Computed values

compound & case & functional & remark & ΔE$_{ads}$ for the molecularly adsorbed state (negative = stable) [eV] \\
\hline
bare W(110) & bis(ethylbenzene)molybdenum adsorbed, 1.13 nm² cell & r2SCAN+rVV10 & a lower, reacted state exists; a structure isn't fully relaxed; crowded by its periodic images; the adsorbed molecule has a nearly broken bond & -4.71 \\
amorphous Si3N4 with 4.3 NH2 and 4.3 NH per nm² & HfCl4 adsorbed on a full inhibitor layer of 2,2,6,6-tetramethyl-3,5-heptanedione (enol) (bound by Hthd + NH2* → C11H19O2* + NH3; 1.7 per nm²), less one molecule per cell,, 1.16 nm² cell & r2SCAN+rVV10 & not checked against measurements; one patch of a glass that a learned potential made; the reference layer relaxed to a lower form; the slab has a lower form & -1.95 \\
OH-terminated amorphous SiO$_{2}$ (4.1 OH nm⁻²) & diethyl sulfide adsorbed, 1.45 nm² cell & HSE06-D3(BJ)//r2SCAN+rVV10 & not checked against measurements; one patch of a glass that a learned potential made; the slab has a lower form & -1.10 \\
bare Ru(0001) & MoCl5 adsorbed on a full inhibitor layer of acetylacetone (enol) (bound by Hacac → C5H7O2* + ½ H2; 2.5 per nm²), less one molecule per cell,, 1.57 nm² cell & optB88-vdW//r2SCAN+rVV10 & not checked against measurements & -2.75 \\